HgIn2Te2Se2 in P2 was studied in DFT-HSE06, where its average distance from Se to its 3 nearest neighbors equals 2.652 Å and its average distance from Te to its 3 nearest neighbors equals 2.810 Å.
Within DFT-HSE06, Cs2Ag2HfSe2S2 in C2 is found to have an average distance from Se to its 3 nearest neighbors of 2.657 Å and an average distance from S to its 3 nearest neighbors of 2.541 Å.
In4S2Te3Se in P1 was studied in DFT-r2SCAN, where its average distance from Se to its 3 nearest neighbors equals 2.665 Å.
Within DFT-r2SCAN, Ba4Pd4TeSe3 in Imm2 is found to have an average distance from Se to its 3 nearest neighbors of 2.631 Å.
Within r2SCAN+rVV10, Ge2PtSe6 in C2/m, no. 12 is found to have an average distance from Se to its 3 nearest neighbors of 2.537 Å.
Within r2SCAN+D3(BJ), Sn4S6TeSe in Pm, no. 6 is found to have an average distance from Se to its 3 nearest neighbors of 2.685 Å and an average distance from Te to its 3 nearest neighbors of 2.858 Å.